Calculated properties

r2SCAN+rVV10 gives the band of the rock of CH3 bonded to N (mixed with the antisymmetric Si-O stretch of O bonded to two Si; the 3rd highest in wavenumber of 6 such; 6 modes per cell) at the reacting site after the step O-H* + SiMe2(NMe2)2 → O-SiMe(NMe2)2* + CH4 on amorphous SiO2 with 4.1 OH per nm² (1.5 nm² cell) (remark: one small patch, and a learned potential made the glass; the product may have lower forms) an assigned motion's contribution to the vibrational band of 75 %.